monoclinic ordered Sn0.25Ge0.5Si0.25O2 (space group C2/m, No. 12) by r²SCAN+D3(BJ) → hole eff. mass (directional harmonic avg.) 1.373 m_0
trigonal Al1 B1 Ga1 N3 (space group P3m1, No. 156), at 3 GPa by GGA-PBE → hole eff. mass (directional harmonic avg.) 0.675 m_0
trigonal ordered Ga0.5Al0.5N (space group P3m1, No. 156), -2% biaxial strain in the (0001) plane by GLLB-SC → hole eff. mass (directional harmonic avg.) 0.735 m_0
monoclinic ordered Mg0.25Zn0.75S0.25Se0.75 (space group Pm, No. 6), +1% biaxial strain in the (001) plane by r²SCAN → hole eff. mass (directional harmonic avg.) 0.376 m_0, total energy per atom referenced to zero strain 0.978 meV/atom, mean in-plane stress σ_∥ (positive = tensile) 0.709 GPa
trigonal ordered Mg0.25Cd0.5Zn0.25S (space group P3m1, No. 156), +1% uniaxial strain along [1-100] by GGA-PBEsol → hole eff. mass (directional harmonic avg.) 0.447 m_0, total energy per atom referenced to zero strain 0.341 meV/atom, uniaxial stress σ (positive in tension) 0.546 GPa
ScSiGeNbO8 (space group I-4m2) by LDA → hole eff. mass (directional harmonic avg.) 3.122 m_0, arithmetic mean of the Voigt and Reuss shear moduli 98.70 GPa, Hill-averaged Young's modulus 259.1 GPa, elastic stiffness constant C11 398.2 GPa, elastic stiffness constant C12 96.92 GPa
tetragonal Br2 Lu1 O2 Sc1 (space group P4mm, No. 99) by TASK (remark: doubtful) → hole eff. mass (directional harmonic avg.) 1.009 m_0
monoclinic ordered Sn0.5Si0.5O2 (space group P2_1, No. 4) by r²SCAN (remark: doubtful) → hole eff. mass (directional harmonic avg.) 5.492 m_0
alpha-quartz SiO2, +2.4% biaxial strain in the (0001) plane by revPBE (remark: doubtful) → hole eff. mass (directional harmonic avg.) 3.504 m_0
S2 Sn1, two-dimensional (2D) nanosheet by TPSS → hole eff. mass (directional harmonic avg.) 0.472 m_0
rhombohedral ordered Cd0.4Zn0.6S (space group R3m, No. 160), +3.6% biaxial strain in the (0001) plane, other dimensions held by GGA-PBEsol → hole eff. mass (directional harmonic avg.) 0.360 m_0, total energy per atom referenced to zero strain 23.39 meV/atom, mean in-plane stress σ_∥ (positive = tensile) 4.778 GPa
rhombohedral Bi3 In1 S3 Se3 (space group R3m, No. 160), +2% biaxial strain in the (001) plane by revPBE+D3(BJ) → hole eff. mass (directional harmonic avg.) 0.635 m_0
monoclinic ordered K0.5Li0.5TaO3 (space group C2, No. 5) by LDA → hole eff. mass (directional harmonic avg.) 1.553 m_0
rhombohedral Cl1 Mg2 N1 (space group R-3m, No. 166) by LDA (remark: doubtful) → hole eff. mass (directional harmonic avg.) 0.626 m_0
pyrite-type HAlO2, +1.6% uniaxial strain along [001] by GGA-PBEsol → hole eff. mass (directional harmonic avg.) 1.066 m_0, total energy per atom referenced to zero strain 2.039 meV/atom, uniaxial stress σ (positive in tension) 6.093 GPa
orthorhombic ordered RbCl0.6Br0.4 (space group Immm, No. 71) by optB88-vdW (remark: doubtful) → hole eff. mass (directional harmonic avg.) 1.984 m_0
rhombohedral ordered Mg0.4Cd0.2Zn0.4O (space group R3m, No. 160), -3% uniaxial strain along [0001] by mBJ → hole eff. mass (directional harmonic avg.) 1.324 m_0
orthorhombic B3 N2 P1 (space group Imm2, No. 44), +1.6% uniaxial strain along [100] by mBJ (remark: doubtful) → hole eff. mass (directional harmonic avg.) 0.459 m_0
trigonal Ga1 N6 Sc2 Y3 (space group P3m1, No. 156) by GGA-PBE → hole eff. mass (directional harmonic avg.) 0.557 m_0
cubic Ba2 O6 Si1 Ti1 (space group Fm-3m, No. 225) by PW91 (remark: doubtful) → hole eff. mass (directional harmonic avg.) 1.164 m_0
tetragonal SrTiO3 (space group I4/mcm), -2.4% biaxial strain in the (001) plane by GGA-PBE (remark: doubtful) → hole eff. mass (directional harmonic avg.) 3.248 m_0
MnSiN2 (space group Pna21), -1% biaxial strain in the (010) plane by r²SCAN → hole eff. mass (directional harmonic avg.) 1.306 m_0, highest spin magnetic moment among all atomic sites 4.257 Bohr magnetons, total energy per atom referenced to zero strain 2.317 meV/atom, mean in-plane stress σ_∥ (positive = tensile) -3.372 GPa
tetragonal O8 Si3 Zr1 (space group P-4m2, No. 115), -3% biaxial strain in the (001) plane by GGA-PBEsol (remark: doubtful) → hole eff. mass (directional harmonic avg.) 1.788 m_0
tetragonal In1 N4 Sc2 Y1 (space group I-4m2, No. 119) by GGA-PBEsol → hole eff. mass (directional harmonic avg.) 0.390 m_0
monoclinic In1 N6 Sc2 Y3 (space group Pm, No. 6) by GGA-PBEsol → hole eff. mass (directional harmonic avg.) 0.435 m_0
orthorhombic Al1 Ga5 P6 (space group C222, No. 21) by PBEsol+D3(BJ) → hole eff. mass (directional harmonic avg.) 0.233 m_0
trigonal ordered Ge0.25Si0.75O2 (space group P3, No. 143) by revPBE → hole eff. mass (directional harmonic avg.) 1.922 m_0
orthorhombic ordered Al0.75Ga0.25Sb0.5As0.5 (space group Fmm2, No. 42) by GGA-PBEsol → hole eff. mass (directional harmonic avg.) 0.127 m_0, arithmetic mean of the Voigt and Reuss shear moduli 33.28 GPa, Hill-averaged Young's modulus 83.83 GPa
monoclinic Ge1 O6 Si2 (space group C2, No. 5) by vdW-DF2 (remark: doubtful) → hole eff. mass (directional harmonic avg.) 3.323 m_0
trigonal Cd3 Mg3 S5 Se1 (space group P3m1, No. 156) by r²SCAN → hole eff. mass (directional harmonic avg.) 0.573 m_0
trigonal ordered In0.75Ga0.125Al0.125N (space group P3m1, No. 156), -3% uniaxial strain along [0001] by PBE+D4 → hole eff. mass (directional harmonic avg.) 0.190 m_0
rhombohedral Ga1 In1 O4 Zn1 (space group R3m, No. 160), +2% uniaxial strain along [11-20], other dimensions held by GGA-PBEsol (remark: doubtful) → hole eff. mass (directional harmonic avg.) 0.977 m_0